| Formula | System | Theory | Remark | Minimum Ti–I bond length [Å] | Largest bond length d(Ti–I) [Å] | Shortest Ti–O bond length to the surface [Å] | Ti-O bond length to surface (max) [Å] | Height above the topmost non-hydrogen atom of the adsorbate-free surface [Å] |
|---|---|---|---|---|---|---|---|---|
| amorphous Al2O3 with 7.2 OH groups/nm² | Ti atom (bonded to 4 I, and to 2 O of the surface) of intact adsorbed TiI4, surface coverage 0.90 nm⁻² | r2SCAN+rVV10 | one small patch, and a learned potential made the glass; the surface is metastable, as it has a lower form; partly dissociated, with a bond stretched by over 18%; a bond of the surface opens | 2.64 | 3.00 | 1.97 | 2.04 | 0.2 |